Computed values

- Sn3Sb2 (space group Pn-3m, #224), +1% equibiaxial strain in (001): PBE (remark: doubtful: the k-mesh, or the interpolation on it, may be too coarse) density of states within about 0.2 eV of the Fermi level 0.322 states/eV per atom
- CoZn (space group P-6m2, #187): PBEsol density of states within about 0.2 eV of the Fermi level 1.124 states/eV per atom, mean Fermi velocity 2.639 10⁵ m/s, spin polarisation near the Fermi level -60.88 %, largest spin moment on one atom 1.347 μB
- Mn3FeSi4 (space group R3, #146): PBE density of states within about 0.2 eV of the Fermi level 0.997 states/eV per atom
- ordered Zr0.5Ti0.5N (space group R-3m, #166): PBEsol density of states within about 0.2 eV of the Fermi level 0.394 states/eV per atom, mean Fermi velocity 6.803 10⁵ m/s
- BaTiPt4 (space group F-43m, #216): PBEsol (remark: doubtful) density of states within about 0.2 eV of the Fermi level 0.826 states/eV per atom
- AgAlTe2 (space group P-3m1): PW91 density of states within about 0.2 eV of the Fermi level 0.167 states/eV per atom, mean Fermi velocity 4.841 10⁵ m/s
- NiCu (space group Pm-3m, #221): PBEsol (remark: doubtful) density of states within about 0.2 eV of the Fermi level 1.198 states/eV per atom, spin polarisation near the Fermi level -51.80 %
- BaFe2PAs (space group I4mm, #107), uniaxially strained by +3.6% along [110], zero transverse strain: PBEsol density of states within about 0.2 eV of the Fermi level 0.563 states/eV per atom, energy relative to the unstrained cell 13.68 meV/atom, uniaxial stress, positive in tension 6.581 GPa
- NbTa5IrPt (space group Pmm2, #25), -1% equibiaxial strain in (100): PBE density of states within about 0.2 eV of the Fermi level 0.716 states/eV per atom, energy relative to the unstrained cell 5.742 meV/atom, mean in-plane stress, positive in tension -5.321 GPa
- Nb2VN3 (space group P-3m1, #164): r2SCAN density of states within about 0.2 eV of the Fermi level 0.585 states/eV per atom
- VMoSe5 (space group I4mm, #107): PBEsol density of states within about 0.2 eV of the Fermi level 0.674 states/eV per atom
- Sr2TiNbO6 (space group P4/mmm, #123), -2% equibiaxial strain in (001): PBE (remark: doubtful: the k-mesh, or the interpolation on it, may be too coarse) density of states within about 0.2 eV of the Fermi level 0.195 states/eV per atom
- TiVO4 (space group Cmmm), +0.5% biaxial strain in the (010) plane: PBEsol density of states within about 0.2 eV of the Fermi level 0.480 states/eV per atom, spin polarisation near the Fermi level 98.37 %, largest spin moment on one atom 0.742 μB, energy relative to the unstrained cell 0.938 meV/atom, mean in-plane stress, positive in tension 3.019 GPa
- PdNi3Sn4 (space group Pm, #6), +3% equibiaxial strain in (100): PBEsol+SOC density of states within about 0.2 eV of the Fermi level 0.366 states/eV per atom
- Hf2P3I3 (space group Pm, #6), -0.8% equibiaxial strain in (001): PBE+D3(BJ) density of states within about 0.2 eV of the Fermi level 0.207 states/eV per atom, energy relative to the unstrained cell 0.945 meV/atom, mean in-plane stress, positive in tension -0.663 GPa
- Ag5In4Sn (space group Cm, #8): rSCAN density of states within about 0.2 eV of the Fermi level 0.317 states/eV per atom